Calculated properties

MgPd4Ag4 in I4/mmm was studied in DFT-PBEsol, where its theoretical bandgap energy equals 0.00 eV. Within DFT-HSE06, Ta3Nb in No. 63 is found to have a theoretical bandgap energy of 0.00 eV. Within DFT-HSE06, InCuTiCl6 in No. 149 (+0.75% biaxial strain in the (0001) plane) is found to have a theoretical bandgap energy of 1.42 eV. Within DFT (LDA), MnCoTiSi2 in I-4m2 is found to have a theoretical bandgap energy of 0.00 eV. CsAuHgSe2 in No. 67 was studied in GW (G₀W₀@HSE06), where its theoretical bandgap energy equals 2.43 eV. MgLaCu in No. 12 (at 2 GPa) was studied in AM05, where its theoretical bandgap energy equals 0.00 eV. VPtSe3Te in No. 12 was studied in DFT (LDA), where its theoretical bandgap energy equals 0.00 eV. CsAgC2 in No. 131 was studied in DFT-HSE06, where its theoretical bandgap energy equals 3.58 eV. Within HSE12, FeCo3Pd in No. 2 (P-1 order with 75% unlike pairs) is found to have a theoretical bandgap energy of 0.00 eV. Within MN15, Ge4SPoTe2 in No. 42 (+0.8% biaxial strain in the (001) plane) (remark: doubtful: the result may owe much to the strain of another method's geometry) is found to have a theoretical bandgap energy of 1.86 eV. PtIn2 in I4/mcm (on the lattice of RhIn2) was studied in DFT-PBEsol, where its theoretical bandgap energy equals 0.00 eV. IrCuAl6 in P-6m2 was studied in LAK, where its theoretical bandgap energy equals 0.00 eV. In3GeN in No. 221 (at 12 GPa) was studied in MS-B86bl, where its theoretical bandgap energy equals 0.00 eV. Within DFT-HSE06, Cs2NaTa3O9 in No. 164 is found to have a theoretical bandgap energy of 3.29 eV. SrPtSbAs in No. 8 was studied in DFT-r2SCAN, where its theoretical bandgap energy equals 0.00 eV. W3ZrS7Te in P3m1 (at 1 GPa) was studied in DFT (LDA), where its theoretical bandgap energy equals 0.00 eV.